transition-state theory on HSE06-D3(BJ)//r²SCAN+rVV10 predicts that the reaction WF6 → WF5* + F* at a full inhibitor layer of bis(dimethylamino)dimethylsilane (bound by SiMe2(NMe2)2 + H* → SiC4H12N* + C2H7N; 2.1 per nm²), less one molecule per cell, on amorphous SiO2 with 4.1 OH per nm² (1.45 nm² cell, gas at 10 Pa) (remark: not checked against measurements; one patch of a glass that a learned potential made; the reference layer relaxed to a lower form; the slab has a lower form; with estimated vibrations) has a log10 of the rate constant of the reaction from the adsorbed state in s⁻¹ (400 °C) of -3.1.

rev-vdW-DF2 predicts that the reaction CH2NH2* → CHNH2* + H* on Ni(111) (remark: not checked against measurements) has a reaction energy (each species adsorbed separately) of -0.01 eV.

r²SCAN-D4//ωB97X-D3(BJ) gives the process e⁻ + Sn(SiH$_3$)$_2$ → Sn(SiH$_3$) + SiH$_3$⁻ (dissociative attachment, gas phase) (remark: not checked against measurements) a thermochemical threshold energy at 0 K of 0.80 eV.

binary-encounter-Bethe (BEB) theory on Hartree-Fock orbitals with an ωB97M-V threshold predicts that gaseous BeCl (name: beryllium monochloride) (remark: not checked against measurements) has an electron-impact ionization rate coefficient (Maxwellian electrons, kT = 2 eV) of 2.7e-16 m³/s, an electron-impact ionization rate coefficient (Maxwellian electrons, kT = 3 eV) of 1.8e-15 m³/s, an electron-impact ionization rate coefficient (Maxwellian electrons, kT = 5 eV) of 9.9e-15 m³/s and an electron-impact ionization rate coefficient (Maxwellian electrons, kT = 10 eV) of 4.4e-14 m³/s.

CCSD(T)//ωB97X-D3(BJ) gives the gas-phase dissociative electron attachment e⁻ + TiO(OH) → Ti(OH) + O⁻ (remark: not checked against measurements; some of this molecule's thresholds have a large triples correction; a ground state's spin is unsure) a thermochemical threshold energy at 0 K of 5.75 eV.

ωB97M-V without VV10//ωB97X-D3(BJ) gives gaseous GaHEt2 (name: diethylhydridogallium) (remark: not checked against measurements) a mean static electronic polarizability of 12.2 Å³.

one-shot HSE06 on r²SCAN+rVV10 orbitals and geometries predicts that a freestanding (110)-oriented Hf$_{0.5}$Zr$_{0.5}$O$_2$ thin film 8 cation layers thick, cut from the ferroelectric orthorhombic Pca2_1 phase (polar axis c, Hf and Zr in alternate planes, with 3 × (O replaced by 2 F) on each face per 37 Å² cell) (remark: not checked against measurements; it may have no barrier to the lower form; only metastable; the k-mesh can miss a band edge) has an ionisation energy (mean of both faces) of 10.59 eV, an electron affinity (mean of both faces) of 4.66 eV and a theoretical band gap (counting any surface states) of 5.94 eV.

harmonic transition-state theory on r²SCAN+rVV10//rev-vdW-DF2 predicts that O$_2$_ads → 2 O_ads on Ru(0001) (preadsorbed acac, 2.5 nm⁻²) (1.59 nm² cell, acac: acetylacetonate) (remark: the same calculation in rev-vdW-DF2 missed its lab check on clean surfaces' barriers; the barrier may be far too high, as the top wasn't joined to the reactant; any barrier to entering the layer is left out; no saddle, as the path falls straight to the products) has a log10 of the reaction probability per collision from the gas (300 °C, if the layer doesn't block it) of 0.0.

r²SCAN with a full core hole gives an O atom (neighbours Ga at 1.97 Å (which has 5 O), Zn at 2.06 Å (5 O), In at 2.11 Å (5 O), In at 2.24 Å (6 O); 2.59 Å from the defect) at an O vacancy (charge 0; the missing O was bonded to 3 In and 1 Zn; nearest metals In at 1.5 Å, Zn at 1.8 Å, In at 2.3 Å, In at 2.9 Å and Zn at 3.3 Å) in amorphous indium gallium zinc oxide with an atomic ratio of In:Ga:Zn = 5:1:6 (remark: such values missed their lab check; a learned potential made the glass) a shift of the onset of the O K-edge absorption (relative to the same atom without the defect) of -0.50 eV and a shift of the centroid of the O K-edge absorption (relative to the same atom without the defect) of -0.16 eV.

LAK + Boltzmann transport with a constant mean free path predicts that C15 TaV$_2$ (r2SCAN structure) (remark: not checked against measurements) has a transverse orbital magnetoresistance Δρ/ρ (averaged over three axes, with field times mean free path at 100 T nm) of 3.9 %, a transverse orbital magnetoresistance Δρ/ρ (averaged over three axes, with field times mean free path at 1000 T nm) of 84 %, a longitudinal orbital magnetoresistance Δρ/ρ (averaged over three axes, with field times mean free path at 100 T nm) of 1.9 % and a longitudinal orbital magnetoresistance Δρ/ρ (averaged over three axes, with field times mean free path at 1000 T nm) of 28 %.

rev-vdW-DF2 gives cyclic surface species [C(CHCH$_3$)CHCHCHCH] on the Si termination of CoSi$_2$(111) (remark: this method missed its lab check on binding energies) a harmonic free energy of adsorption at 10 Pa (200 °C) of -0.22 eV, a harmonic free energy of adsorption at 10 Pa (300 °C) of 0.07 eV and a harmonic free energy of adsorption at 10 Pa (400 °C) of 0.37 eV.

HSE06 on r²SCAN geometries gives an O atom (bonded to 3 Ga at 1.88 to 1.90 Å) (the highest in coupling of 3 such) in non-crystalline Ga$_2$O$_3$ (defect-free, quenched sample 1) (remark: such values missed their lab check; a learned potential made the glass) a quadrupole coupling C_Q of ¹⁷O of 6.30 MHz.